DFT results

compound	symmetry	system	method	remark	result
monoclinic hafnium oxide	-	Hf-site Sn neighboring interstitial N (Sn_Hf–N_i), charge +1, atom: N with 2 O at 1.46 to 1.52 Å and 2 Hf at 2.15 to 2.43 Å, part of the defect	r2SCAN ΔSCF	such values missed their lab check	N 1s core-level binding energy shift relative to substitutional N on the O site in charge state -1 5.54 eV; initial-state contribution to the N 1s core-level shift relative to substitutional N on the O site in charge state -1 4.96 eV; final-state contribution to the N 1s core-level shift relative to N on the O site in charge state -1 0.58 eV
hydroxylated anatase TiO2(001), with 4.7 terminal OH per nm²	-	N atom (bonded to 2 N, and to Ti of the surface) of intact adsorbed benzotriazole, coverage 0.78 per nm²	PBEsol ΔSCF on r2SCAN+rVV10 geometries	not checked against measurements; the real surface's full reconstruction is left out	core-level N 1s binding-energy shift (relative to N bonded to 2 N in gaseous benzotriazole) 0.21 eV
GaN(0001)–Al2O3 interface structure	-	N atom (bonded to 1 H at 1.01 Å and 3 Ga at 1.95 to 1.97 Å; bonded to the added H; 1.2 Å into the GaN from the interface at the Ga face (0001) of GaN) at interstitial H (charge +1; 2.2 Å into the GaN from the interface at the Ga face (0001) of GaN) in a stack	PBEsol ΔSCF on HSE06 geometries	atoms' shifts narrowly missed their lab check; one small model of the interface; the glass has partly ordered	EB(N 1s) − ⟨EB⟩(N 1s inside defect-free GaN) 1.14 eV; initial-state component of the N 1s binding-energy shift, referenced to the average peak position inside the pristine GaN 0.72 eV; final-state contribution to the N 1s binding-energy shift relative to the mean line inside defect-free GaN 0.42 eV
Al0.25Ga0.75N/SiO2 heterostructure formed on the polar surfaces of Al0.25Ga0.75N	-	N atom (bonded to 1 Al at 1.79 Å and 2 Ga at 1.84 to 1.85 Å; 0.0 Å from the defect's centre; 1.0 Å into the Al0.25Ga0.75N from the interface at the N face (000-1) of Al0.25Ga0.75N) at an N dangling bond (backed by two Ga and one Al) (charge -1; 1.0 Å into the Al0.25Ga0.75N from the interface at the N face (000-1) of Al0.25Ga0.75N) in a stack	PBEsol ΔSCF on HSE06 geometries	atoms' shifts narrowly missed their lab check; one small model of the interface	change in the same atom's N 1s binding energy on introducing the defect -2.67 eV; contribution of initial-state effects to the nitrogen 1s XPS shift compared with the same atom without the defect -2.18 eV; final-state contribution to the N 1s core-level shift relative to the same atom without the defect -0.49 eV
Si3N4 on the polar faces of GaN	-	N atom (bonded to 1 H at 1.01 Å and 3 Ga at 1.95 to 1.97 Å; bonded to the added H; 6.2 Å into the GaN from the interface at the N face (000-1) of GaN) at interstitial H (charge +1; 5.2 Å into the GaN from the interface at the N face (000-1) of GaN) in a stack	r2SCAN ΔSCF on HSE06 geometries	atoms' shifts narrowly missed their lab check; one small model of the interface	change in the same atom's N 1s binding energy on introducing the defect 1.29 eV
wurtzite aluminum nitride	P63mc	Al-site Ga neighboring Al-site Mg (Ga_Al–Mg_Al), charge -1, atom: N with 2 Al at 1.83 Å, 1 Ga at 1.91 Å and 1 Mg at 2.01 Å, 1.9 Å from the defect	HSE06 ΔSCF on r2SCAN geometries	such values missed their lab check	N 1s BE shift vs. pristine crystal -1.10 eV
TiN(111) with a complete NH monolayer at the would-be N positions	-	N atom (in C4H12NSi; bonded to 2 C and Si) of the adsorbed product of the step N-H* + SiH2(NEt2)2 → N-SiH2(NEt2)* + HNEt2, at a coverage of 1.08/nm²	r2SCAN ΔSCF on r2SCAN+rVV10 geometries	not checked against measurements; an idealized termination; the product may have lower forms; the hole is probably overscreened in this small cell	core-level N 1s binding-energy shift (relative to N bonded to 2 C and Si in gaseous SiH2(NEt2)2, after adding the adsorbate-free surface's work function) -1.71 eV; final-state (screening) part of the N 1s shift (relative to N bonded to 2 C and Si in gaseous SiH2(NEt2)2, after adding the adsorbate-free surface's work function) -1.27 eV
clean GaAs(110) slab	-	N atom (bonded to 2 C and Hf; one of 2 alike) of intact adsorbed HfCp(NMe2)3, at a coverage of 0.74/nm²	PBEsol ΔSCF on r2SCAN+rVV10 geometries	not checked against measurements	N 1s core-level shift (CLS) vs. N bonded to 2 C and Hf in gas-phase CpHf(NMe2)3, averaged over 3 such atoms 0.24 eV
bare Cu2O(111)	-	N atom (in C6H16NSi; bonded to 2 C and Si, and to Cu of the surface) of reacted SiH3(NiPr2) (split into C6H16NSi (on Cu and O) and H (on Cu)), coverage 0.81 per nm²	HSE06 ΔSCF on r2SCAN+rVV10 geometries	not checked against measurements; another termination may be more stable; the surface is metastable, as it has a lower form; includes a rearrangement of the slab; other products may be lower	N 1s core-level shift with respect to gaseous SiH3(NiPr2) (its N bound to 2 C and Si) 1.03 eV
Al0.25Ga0.75N grown pseudomorphically on GaN(0001)	-	N atom (bonded to 4 Ga at 1.93 to 1.97 Å; 3.2 Å from the defect's centre; 3.6 Å into the GaN from the interface at the N face (000-1) of GaN) at an N vacancy (charge +1; 3.6 Å into the GaN from the interface at the N face (000-1) of GaN) in a stack	r2SCAN ΔSCF on HSE06 geometries	atoms' shifts narrowly missed their lab check; one small model of the interface; the alloy is an ordered stand-in	EB(N 1s) − ⟨EB⟩(N 1s inside defect-free GaN) 0.37 eV
silanol-terminated SiO2 (α-cristobalite, (101) face) with 4.9 single ≡Si–OH sites per nm²	-	N atom (in C10H26MoN3O; bonded to 2 C and Mo) of the adsorbed product of the step O-Mo(NtBu)2(NMe2)* + H2O → O-Mo(NtBu)(NHtBu)(NMe2)(OH)* (earlier: Mo(NtBu)2(NMe2)2 binds at O-H and loses NMe2 as HNMe2), at a coverage of 0.61/nm²	r2SCAN ΔSCF on r2SCAN+rVV10 geometries	not checked against measurements; the product may have lower forms	N 1s binding energy shift with respect to N bonded to 2 C and Mo in vapour-phase Mo(NtBu)2(NMe2)2 1.15 eV; initial-state part of the N 1s shift (relative to N bonded to 2 C and Mo in gaseous Mo(NtBu)2(NMe2)2) 1.87 eV; final-state (screening) part of the N 1s shift (relative to N bonded to 2 C and Mo in gaseous Mo(NtBu)2(NMe2)2) -0.72 eV
chlorine-passivated Si0.5Ge0.5(100)-2×1 surface (one Cl on each dimer atom)	-	N atom (in C8H24HfN4; bonded to 2 C and Hf, and to Si of the surface) of reacted Hf(NMe2)4 (turned into C8H24ClHfN4 (with Cl from the slab, on Si)), at a coverage of 0.82/nm²	HSE06 ΔSCF on r2SCAN+rVV10 geometries	not checked against measurements; one random arrangement of the alloy; other products may be lower	N 1s binding energy shift relative to N bonded to 2 C and one Hf in gas-phase TDMAH 1.54 eV
β-silicon nitride	-	interstitial Rh (Rh_i), charge -3, atom: N with 4 Si at 1.79 to 1.93 Å, 2.8 Å from the defect	HSE06 ΔSCF on r2SCAN geometries	such values missed their lab check; metastable, as the same atoms form a lower defect	N 1s core-level shift relative to the same site in the perfect crystal -3.16 eV; N 1s BE shift referenced to the mean over N sites in the pristine host -3.06 eV
bare Mo(110)	-	N atom (in C8H21N2Si; bonded to H, C and Si, and to Mo of the surface; one of 2 alike) of reacted SiH2(NHtBu)2 (split into C8H21N2Si (on Mo) and H (on Mo)), coverage 0.65 per nm²	RPBE ΔSCF on r2SCAN+rVV10 geometries	not checked against measurements; other products may be lower	core-level N 1s binding-energy shift (relative to N bonded to H, C and Si in gaseous SiH2(NHtBu)2, after adding the adsorbate-free surface's work function) -0.43 eV
am-InGaZnO4 with a surface OH concentration of 6.9 per nm²	-	N atom (bonded to 2 C and In, and to Ga of the surface; one of 2 alike) of intact adsorbed In(NMe2)3, at a coverage of 0.86/nm²	PBEsol ΔSCF on r2SCAN+rVV10 geometries	not checked against measurements; one small patch, and a learned potential made the glass; the surface is metastable, as it has a lower form	core-level N 1s binding-energy shift (relative to N bonded to 2 C and In in gaseous In(NMe2)3) 0.58 eV
SiO2 with an underlying Si3N4 layer	-	N atom (bonded to 1 N at 1.49 Å, 2 Si at 1.81 to 1.88 Å and 1 Al at 1.97 Å; bonded to the added Al; 2.7 Å into the amorphous Si3N4 from the interface) at a Si dangling bond (backed by three N) with Al in place of the Si (charge +2; 1.4 Å into the amorphous Si3N4 from the interface) in a stack	r2SCAN ΔSCF on HSE06 geometries	atoms' shifts narrowly missed their lab check; one small model of the interface; atoms move off their sites	nitrogen 1s binding energy minus its average over the interior of the amorphous Si3N4 lacking the defect 3.67 eV
Si2N2O on Si(001)	-	N atom (bonded to 4 Si at 1.84 to 1.88 Å; 1.8 Å from the defect's centre; 2.9 Å into the amorphous Si2N2O from the interface) at a Si dangling bond (backed by two N and one O) (charge +1; 3.6 Å into the amorphous Si2N2O from the interface) in a stack	r2SCAN ΔSCF on HSE06 geometries	atoms' shifts narrowly missed their lab check; one small model of the interface	nitrogen 1s binding energy minus its average over the interior of the amorphous Si2N2O lacking the defect 1.81 eV
amorphous Al2O3 with 7.2 OH per nm²	-	N atom (in C12H33N4Zr; bonded to H, 2 C and Zr; donating an H bond to O) of reacted Zr(NEtMe)4 (turned into C12H33N4Zr (with H from the slab, on O)), coverage 0.45 per nm²	r2SCAN ΔSCF on r2SCAN+rVV10 geometries	not checked against measurements; one small patch, and a learned potential made the glass; the surface is metastable, as it has a lower form; other products may be lower	ΔEB(N 1s) relative to N bound to 2 C and Zr in TEMAZr vapor 1.99 eV; initial-state part of the N 1s shift (relative to N bonded to 2 C and Zr in gaseous Zr(NEtMe)4) 2.17 eV; final-state (screening) part of the N 1s shift (relative to N bonded to 2 C and Zr in gaseous Zr(NEtMe)4) -0.18 eV
Si3N4 on the polar faces of Al0.25Ga0.75N	-	N atom (bonded to 4 Si at 1.82 to 1.99 Å; 4.8 Å from the defect's centre; 3.6 Å into the amorphous Si3N4 from the interface at the metal face (0001) of Al0.25Ga0.75N) at an N vacancy (charge +3; 1.2 Å into the amorphous Si3N4 from the interface at the metal face (0001) of Al0.25Ga0.75N) in a stack	r2SCAN ΔSCF on HSE06 geometries	atoms' shifts narrowly missed their lab check; one small model of the interface	change in the same atom's N 1s binding energy on introducing the defect 2.20 eV
bare NiSi(010), in the setting Pnma, whose b is the shortest axis	-	N atom (bonded to 2 C and Ta, and to Ni of the surface) of intact adsorbed Ta(NtBu)(NEt2)3, coverage 0.44 per nm²	RPBE ΔSCF on r2SCAN+rVV10 geometries	not checked against measurements; the thin slab distorts; the surface is metastable, as it has a lower form	core-level N 1s binding-energy shift (relative to N bonded to 2 C and Ta in gaseous Ta(NtBu)(NEt2)3, after adding the adsorbate-free surface's work function) 0.32 eV
TiN(001)/monoclinic HfO2(010)/TiN(001) capacitor	-	N atom (bonded to 5 Ti at 2.09 to 2.21 Å and 1 Hf at 2.16 Å; 3.0 Å from the defect's centre; in the electrode's outer plane) at F on N's site (in the electrode's outer plane) in a stack	PBEsol ΔSCF on r2SCAN geometries	atoms' shifts narrowly missed their lab check; one small model of the interface; the stack has a lower, rebuilt form	change in the same atom's N 1s binding energy on introducing the defect 0.19 eV; contribution of initial-state effects to the nitrogen 1s XPS shift compared with the same atom without the defect 0.12 eV; final-state contribution to the N 1s core-level shift relative to the same atom without the defect 0.07 eV
Si(100)-2×1 surface saturated with H–Si–Si–NH2 dimers, all oriented the same way within a row	-	N atom (in N2, which has no bond to the surface; bonded to N; one of 2 alike) of reacted N2O (split into N2 (with no bond to the surface) and O (on Si)), at a coverage of 0.85/nm²	PBEsol ΔSCF on r2SCAN+rVV10 geometries	not checked against measurements; other products may be lower; less sure, as electrons probably drifted into a level that the hole pulls down; a charge-transfer final state, so the main line may lie higher	N 1s binding energy shift relative to N bonded to N in gas-phase N2O -3.10 eV
clean Ta(110)	-	N atom (in C2H6N; bonded to 2 C, and to 2 Ta of the surface) of the adsorbed product of the step Hf(NMe2)4 → Hf(NMe2)3* + NMe2*, at a coverage of 0.81/nm²	r2SCAN ΔSCF on r2SCAN+rVV10 geometries	not checked against measurements; the product may have lower forms	work-function-corrected N 1s BE shift (adsorbate-free surface Φ added) relative to N bonded to 2 C and Hf in gas-phase TDMAHf 0.52 eV; initial-state N 1s CLS (ref.: N bonded to 2 C and Hf in gas-phase TDMAHf, work function Φ of the adsorbate-free surface added) 2.75 eV; final-state (screening) part of the N 1s shift (relative to N bonded to 2 C and Hf in gaseous Hf(NMe2)4, after adding the adsorbate-free surface's work function) -2.23 eV
TaN(100) (cubic, clean, distorted)	-	N atom (bonded to H and 2 C, and to Ta of the surface) of intact adsorbed HNMe2, at a coverage of 0.65/nm²	RPBE ΔSCF on r2SCAN+rVV10 geometries	not checked against measurements; the thin slab distorts; the surface is metastable, as it has a lower form; the slab is probably too thin, so it may be 0.4 eV off	core-level N 1s binding-energy shift (relative to N bonded to H and 2 C in gaseous HNMe2, after adding the adsorbate-free surface's work function) -0.52 eV
Ir(111), with a quarter layer of O in fcc hollows (2×2)	-	N atom (bonded to O and Co, and to Ir of the surface) of intact adsorbed Co(CO)3(NO), coverage 0.98 per nm²	r2SCAN ΔSCF on r2SCAN+rVV10 geometries	not checked against measurements; partly dissociated, with a bond stretched by over 18%; at best metastable, as a reacted form is lower	N 1s BE shift (adsorbate-free surface WF added, ref. N bound to O and Co in Co(CO)3(NO) gas) -2.95 eV; initial-state part of the N 1s shift (relative to N bonded to O and Co in gaseous Co(CO)3(NO), after adding the adsorbate-free surface's work function) 0.30 eV; final-state (screening) part of the N 1s shift (relative to N bonded to O and Co in gaseous Co(CO)3(NO), after adding the adsorbate-free surface's work function) -3.25 eV
O-precovered Ru(0001) (0.25 ML, hcp sites, 2×2)	-	N atom (in C8H20N2Si; bonded to 2 C and Si) of reacted SiH2(NEt2)2 (split into C8H20N2Si (on O and Ru) and 2 × H (on Ru)), at a coverage of 0.57/nm²	PBEsol ΔSCF on r2SCAN+rVV10 geometries	not checked against measurements; other products may be lower	core-level N 1s binding-energy shift (relative to N bonded to 2 C and Si in gaseous SiH2(NEt2)2, after adding the adsorbate-free surface's work function) -0.43 eV
clean monoclinic ZrO2(-111) slab	-	N atom (bonded to 2 H and N, and to Zr of the surface; donating an H bond to O) of intact adsorbed N2H4, at a coverage of 0.75/nm²	HSE06 ΔSCF on r2SCAN+rVV10 geometries	not checked against measurements	N 1s core-level shift with respect to N bound to 2 H and another N in gaseous N2H4 0.37 eV
p(2×2) asymmetric-dimer reconstruction of clean Ge(100)	-	N atom (in C4H13N2Si; bonded to 2 C and Si) of the adsorbed product of the step SiH(NMe2)3 → SiH(NMe2)2* + NMe2*, at a coverage of 0.78/nm²	r2SCAN ΔSCF on r2SCAN+rVV10 geometries	not checked against measurements; the product may have lower forms	EB(N 1s) − EB(N 1s, N bonded to 2 C and Si in gas-phase SiH(NMe2)3) 0.24 eV; N 1s BE shift (initial-state only, vs. N bound to 2 C and Si in (Me2N)3SiH gas) 1.81 eV; relaxation contribution to the N 1s BE shift relative to N bonded to 2 C and Si in the free SiH(NMe2)3 molecule -1.57 eV
In2O3(111) (bixbyite, clean surface)	-	N atom (bonded to 2 C and Hf, and to In of the surface; one of 2 alike) of intact adsorbed HfCp(NMe2)3, at a coverage of 0.56/nm²	r2SCAN ΔSCF on r2SCAN+rVV10 geometries	not checked against measurements; at best metastable, as a reacted form is lower	N 1s core-level shift (CLS) vs. N bonded to 2 C and Hf in gas-phase CpHf(NMe2)3, averaged over 3 such atoms 0.85 eV; initial-state part of the N 1s shift relative to N bonded to 2 C and Hf in gaseous HfCp(NMe2)3, a mean over 3 such atoms 2.04 eV; screening part of the nitrogen 1s chemical shift, ref. N bound to 2 C and Hf in gaseous (C5H5)Hf(NMe2)3, averaged over 3 such atoms -1.19 eV
clean InP(110) slab	-	N atom (in H3N2; bonded to H and N, and to In of the surface) of the adsorbed product of the step N2H4 → NHNH2* + H* (N2H4 dissociates at a bond to H), at a coverage of 0.68/nm²	HSE06 ΔSCF on r2SCAN+rVV10 geometries	not checked against measurements; the product may have lower forms	N 1s core-level shift with respect to N bound to 2 H and another N in gaseous N2H4 -3.35 eV
ordered Hf0.5Zr0.5O2	Pc	O-site N neighboring Zr-site Y (N_O–Y_Zr), polar orthorhombic phase, Hf and Zr in alternate (001) planes, charge 0, on the O site with 2 Hf at 2.04 to 2.13 Å and 1 Zr at 2.17 Å, atom: N with 1 O at 1.55 Å, 2 Hf at 2.13 to 2.14 Å, 1 Y at 2.41 Å and 1 Zr at 2.83 Å, part of the defect	HSE06 ΔSCF on r2SCAN geometries	such values missed their lab check	N 1s core-level binding energy shift relative to substitutional N on the O site in charge state -1 2.42 eV
hydroxylated (0001) surface of wurtzite ZnO with 5.6 bridging OH groups per nm²	-	N atom (in H8NSi3; bonded to 3 Si, and to Zn of the surface) of reacted trisilylamine (split into H8NSi3 (on O and Zn) and H (on Zn)), at a coverage of 0.92/nm²	r2SCAN ΔSCF on r2SCAN+rVV10 geometries	not checked against measurements; the slab has an unscreened polarization field; other products may be lower	EB(N 1s) − EB(N 1s of N bonded to 3 Si in gas-phase SiH3(NSi2H6)) -2.68 eV; initial-state component of the N 1s binding energy shift with respect to N coordinated by 3 Si atoms in gaseous SiH3(NSi2H6) -1.03 eV; final-state contribution to the N 1s core-level shift relative to N bonded to 3 Si in gas-phase SiH3(NSi2H6) -1.65 eV